Li3LaCSe in P3m1 was studied in DFT-PBE, where its a equals 4.042 angstrom, its unit-cell edge length c equals 6.819 angstrom, its theoretical density equals 4.315 g/cm³, its mean nearest-neighbour distance equals 2.394 angstrom and its shortest interatomic contact equals 2.188 angstrom.
ZrTa2C3 in P-3m1 was studied in DFT-PBEsol, where its a equals 3.186 angstrom, its unit-cell edge length c equals 7.819 angstrom, its theoretical density equals 11.81 g/cm³, its mean nearest-neighbour distance equals 2.238 angstrom and its shortest interatomic contact equals 2.222 angstrom.
ordered SnS1.5Te0.5 in #166 was studied in DFT-PBEsol, where its a equals 7.727 angstrom and its unit-cell edge length c equals 17.77 angstrom.
In experiments on SrSe (Fm-3m), a = 6.24 Å (NaCl type). Within DFT-r2SCAN, NaCl-type SrSe is found to have an a of 6.274 angstrom.